{"compound": "L12 VPt3", "system": "uniaxial [001] strain of +1.5%", "method": "r²SCAN", "remark": "doubtful", "net spin moment [μ_B/atom]": 0.33, "experimental value": "unstrained VPt3 (Cu3Au type, Pm-3m): saturation moment per atom 0.0253 μB (atomically ordered)"}